Computed values

DFT (r2SCAN) gives the (111) surface of Ti2Rh6B (Fm-3m) (9.0 Å film) a mean nearest-neighbour (NN) spacing of 2.154 angstrom, a z_max − z_min of the slab's atomic positions of 6.745 angstrom and a closest atom–atom distance of 2.001 angstrom.

DFT (r2SCAN) gives Bi substituting for Te (next to 3 Ir) in RhIr2Te6 (C2/m) (4.17% Bi) a D(E) averaged from about 0.4 eV below to about 0.4 eV above EF of 0.281 states/eV per atom.

DFT (PBEsol) gives the (110) Fr2NbBr6 surface (Fm-3m, #225) (11.4 Å thick film) a WF of 4.3 eV.

DFT (PBEsol) gives neutral V_P in Y2Rh5P2 (P4/mmm, #123) (cell size N_atoms = 36) a D(E) averaged from about 0.4 eV below to about 0.4 eV above EF of 0.580 states/eV per atom.

DFT-LDA gives HfZr3Co4Ni4In4 (P-43m, #215) (remark: doubtful) a volume per atom of 14 A^3/atom.

r2SCAN+D3(BJ) gives MgLa2Zn3 (P4/mmm, #123) a calculated band gap of 0.0 eV.

DFT-LDA gives the (11-20) Hf2Ni3CuAl2 surface (P3m1, #156) (8.2 Å thick film) (remark: doubtful: it includes the strain energy of another functional's geometry) an E_surf of 2.6 J m-2.

hybrid DFT (HSE06) predicts that Nb2VNi (Ama2, #40) has a D(E) averaged from about 0.4 eV below to about 0.4 eV above EF of 0.846 states/eV per atom and an E_mix (ref. V3Ni and Nb3Ni, both Pm-3n) of 43.67 meV atom⁻¹.

rev-vdW-DF2 predicts that Nb3B2 (P4/mbm, #127) has a D(E) averaged from about 0.4 eV below to about 0.4 eV above EF of 0.320 states/eV per atom.

hybrid DFT (HSE06) gives La6CoZn2 (P-62m, #189) a D(E) averaged from about 0.4 eV below to about 0.4 eV above EF of 0.978 states/eV per atom.

r2SCAN+rVV10 gives neutral V_Ni in ScNi4Au (F-43m, #216) (24-atom supercell, referenced to the pure elements) a formation energy E_f of 1.2 eV.

DFT (PBEsol) predicts that the (100) LaNiSiN surface (P4/nmm, #129) (5.7 Å thick film) has a WF of 3.1 eV.

PET-MAD-S 1.6 (machine-learned potential) gives Cs2GeF2Cl4 (I4/mmm, #139) a B0 of 12 GPa.

hybrid DFT (HSE06) predicts that a (010) slab of lithium orthoantimonate (Li3SbO4) (P2/c, #13) (12.2 Å thick film) has a calculated minimum direct energy gap of 3.784 eV.

DFT (PBEsol) gives the (110) surface of Ba2AuP (Fm-3m) (8.3 Å film) an electron affinity of 2.7 eV.

vdW-DF2 predicts that the (101) Sc5Ru4In surface (P4/mmm, #123) (6.3 Å thick film) has a WF of 3.3 eV.